Ba1 Ga4 O7 in #176
functional: r2SCAN meta-GGA
minimum directional electron effective mass: 0.31 m₀
electron effective mass in the heaviest direction: 0.35 m₀
vertical energy gap from the conduction band edge to the next band up: 1.34 eV
minimum energy separation to the next conduction band for states near the CBM: 0.97 eV
energy separation between the CBM and the opposite-spin conduction band edge: 0.00 eV
effective hole mass mh* along the direction of smallest mass: 1.85 m₀

Be3 Mg1 Te6 Zn2 in #122
functional: r2SCAN+rVV10
minimum directional electron effective mass: 0.31 m₀
electron effective mass in the heaviest direction: 8.55 m₀
vertical energy gap from the conduction band edge to the next band up: 0.00 eV
minimum energy separation to the next conduction band for states near the CBM: 0.00 eV
energy separation between the CBM and the opposite-spin conduction band edge: 0.00 eV
effective hole mass mh* along the direction of smallest mass: 0.52 m₀

Ag32 Cu15 Ge2 O64 P15 in #1
functional: r2SCAN meta-GGA
minimum directional electron effective mass: 0.93 m₀
vertical energy gap from the conduction band edge to the next band up: 0.37 eV
minimum energy separation to the next conduction band for states near the CBM: 0.32 eV
energy separation between the CBM and the opposite-spin conduction band edge: 0.00 eV
effective hole mass mh* along the direction of smallest mass: 11.42 m₀
energy separation to the next band at the valence band maximum: 0.13 eV

As4 Ga3 Li1 Zn1 in #111
functional: r2SCAN meta-GGA
minimum directional electron effective mass: 0.06 m₀
electron effective mass in the heaviest direction: 0.06 m₀
vertical energy gap from the conduction band edge to the next band up: 0.79 eV
minimum energy separation to the next conduction band for states near the CBM: 0.70 eV
energy separation between the CBM and the opposite-spin conduction band edge: 0.00 eV
effective hole mass mh* along the direction of smallest mass: 0.32 m₀

Be4 N4 Zr1 in #125
functional: r2SCAN meta-GGA
minimum directional electron effective mass: 0.44 m₀
electron effective mass in the heaviest direction: 6.38 m₀
vertical energy gap from the conduction band edge to the next band up: 0.46 eV
minimum energy separation to the next conduction band for states near the CBM: 0.21 eV
energy separation between the CBM and the opposite-spin conduction band edge: 0.00 eV
effective hole mass mh* along the direction of smallest mass: 0.18 m₀

CaMg2AsP in P2/c
functional: r2SCAN meta-GGA
minimum directional electron effective mass: 0.30 m₀
electron effective mass in the heaviest direction: 2.22 m₀
vertical energy gap from the conduction band edge to the next band up: 1.00 eV
minimum energy separation to the next conduction band for states near the CBM: 0.00 eV
energy separation between the CBM and the opposite-spin conduction band edge: 0.00 eV
effective hole mass mh* along the direction of smallest mass: 0.22 m₀

Ag2 Cl8 Mg1 Sn2 in #34
functional: r2SCAN+rVV10
minimum directional electron effective mass: 0.55 m₀
electron effective mass in the heaviest direction: 3.60 m₀
vertical energy gap from the conduction band edge to the next band up: 0.14 eV
minimum energy separation to the next conduction band for states near the CBM: 0.00 eV
energy separation between the CBM and the opposite-spin conduction band edge: 0.00 eV
effective hole mass mh* along the direction of smallest mass: 0.54 m₀

B16 Ir1 O48 Rh15 in #148
functional: r2SCAN meta-GGA
minimum directional electron effective mass: 2.14 m₀
electron effective mass in the heaviest direction: 2.72 m₀
vertical energy gap from the conduction band edge to the next band up: 0.05 eV
minimum energy separation to the next conduction band for states near the CBM: 0.03 eV
energy separation between the CBM and the opposite-spin conduction band edge: 0.00 eV
energy separation to the next band at the valence band maximum: 0.22 eV

LiMg2AlV4O8 in C222
functional: r2SCAN+U
minimum directional electron effective mass: 0.41 m₀
electron effective mass in the heaviest direction: 0.50 m₀
vertical energy gap from the conduction band edge to the next band up: 0.40 eV
minimum energy separation to the next conduction band for states near the CBM: 0.30 eV
energy separation between the CBM and the opposite-spin conduction band edge: 0.11 eV
effective hole mass mh* along the direction of smallest mass: 1.38 m₀

Al4Ge3O12 in P21212
functional: r2SCAN meta-GGA
minimum directional electron effective mass: 0.39 m₀
electron effective mass in the heaviest direction: 0.43 m₀
vertical energy gap from the conduction band edge to the next band up: 1.79 eV
minimum energy separation to the next conduction band for states near the CBM: 1.63 eV
energy separation between the CBM and the opposite-spin conduction band edge: 0.00 eV
effective hole mass mh* along the direction of smallest mass: 1.62 m₀

Al2 As2 Te1 Zn1 in #36
functional: r2SCAN meta-GGA
minimum directional electron effective mass: 0.17 m₀
electron effective mass in the heaviest direction: 0.53 m₀
vertical energy gap from the conduction band edge to the next band up: 0.23 eV
minimum energy separation to the next conduction band for states near the CBM: 0.22 eV
energy separation between the CBM and the opposite-spin conduction band edge: 0.00 eV
effective hole mass mh* along the direction of smallest mass: 0.38 m₀

Ca3PbCdS5 in Cm
functional: r2SCAN meta-GGA
minimum directional electron effective mass: 1.21 m₀
electron effective mass in the heaviest direction: 2.29 m₀
vertical energy gap from the conduction band edge to the next band up: 1.54 eV
minimum energy separation to the next conduction band for states near the CBM: 0.69 eV
energy separation between the CBM and the opposite-spin conduction band edge: 0.00 eV
effective hole mass mh* along the direction of smallest mass: 0.13 m₀

wurtzite BeTe in #186
functional: r2SCAN meta-GGA
minimum directional electron effective mass: 0.27 m₀
electron effective mass in the heaviest direction: 1.31 m₀
vertical energy gap from the conduction band edge to the next band up: 1.64 eV
minimum energy separation to the next conduction band for states near the CBM: 0.70 eV
energy separation between the CBM and the opposite-spin conduction band edge: 0.00 eV
effective hole mass mh* along the direction of smallest mass: 0.52 m₀

Cd8 Mg27 Sn1 Te36 in #115
functional: r2SCAN meta-GGA
minimum directional electron effective mass: 0.22 m₀
electron effective mass in the heaviest direction: 0.26 m₀
vertical energy gap from the conduction band edge to the next band up: 0.32 eV
minimum energy separation to the next conduction band for states near the CBM: 0.25 eV
energy separation between the CBM and the opposite-spin conduction band edge: 0.00 eV
effective hole mass mh* along the direction of smallest mass: 1.05 m₀

Ba1 Pb1 S2 in #14
functional: r2SCAN+rVV10
minimum directional electron effective mass: 0.16 m₀
electron effective mass in the heaviest direction: 0.83 m₀
vertical energy gap from the conduction band edge to the next band up: 0.26 eV
minimum energy separation to the next conduction band for states near the CBM: 0.00 eV
energy separation between the CBM and the opposite-spin conduction band edge: 0.00 eV
effective hole mass mh* along the direction of smallest mass: 0.39 m₀